{"compound": "Fe1 Hf1 Pd6", "space_group": "P4/mmm", "system": "neutral Pd on the Hf site (PdHf), 32-atom cell, from the pure elements", "method": "TM", "remark": "doubtful: it includes the strain energy of another functional's geometry", "E_f [eV]": 3.39}
{"compound": "(100)-oriented Cl2 Cu1 Li4 N1 surface", "space_group": "Immm", "system": "3.6 Å film", "method": "HSE06", "electron affinity (EA) [eV]": 2.25}
{"compound": "MgSn2", "space_group": "R32", "system": "neutral Sn vacancy (next to 4 Mg and 8 Sn), 24-atom cell", "method": "MS-PBEl", "mean density of states in a window of roughly ±0.4 eV centred on E_F [states/eV per atom]": 0.485}
{"compound": "Sc6PtSe2", "space_group": "P-62m", "system": "(10-10) surface, 12.9 Å film", "method": "r2SCAN+SOC", "calculated E_gap [eV]": 0.00}